Simulation summary

We ran r²SCAN+rVV10 on the band of the antisymmetric C-H stretch of CH3 bonded to In (4 modes per cell) at the reacting site after the step O-SiMe3* + InMe3 → O-InMe2* + SiMe4 (earlier: SiMe3(NMe2) binds at O-H and loses NMe2 as HNMe2) on hydroxylated α-cristobalite SiO₂(101) (single silanols, 4.9 OH/nm²) (1.6 nm² per periodic cell) (remark: the product may have lower forms) and found that its average length of the stretching bonds is 1.091 Å and its Cartesian force constant of the bonded pair projected onto the bond axis is 31.0 eV/Å².